Calculated properties

Task: estimate the r2SCAN result for GeSn6C (P3m1).
Answer: ΔH_f 0.48 eV per atom

Q: What does HSE06 give for SnBiO2Cl (I4mm) (remark: doubtful: it includes the strain energy of another functional's geometry)?
A: The ΔH_f is -1.25 eV per atom.

Task: estimate the GFN1-xTB (tight binding) result for SnGe4Si (Imm2) (at 3 GPa).
Answer: softest optical mode frequency at q = 0 (negative if unstable) 25.53 cm⁻¹

Task: estimate the MACE-MPA-0 (machine-learned potential) result for MgNiPtZn (F-43m) (remark: doubtful: the cell is unstable against strain in DFT).
Answer: elastic stiffness c11 122.6 GPa, elastic stiffness c12 129.4 GPa and elastic stiffness c44 80.86 GPa